Computed values

## Pb7 S2 Se2 Te3 [C2/m], neutral Te-on-Se antisite defect, 42-atom supercell, referenced to the pure elements
DFT (LDA) results
remark: doubtful: it includes the strain energy of another functional's geometry
E_form: 0.26 eV

## PbCd5S6 [Pm], neutral S vacancy (site 4 of 6), 24-atom cell, from the pure elements
DFT (LDA) results
remark: doubtful: it includes the strain energy of another functional's geometry
E_form: 3.22 eV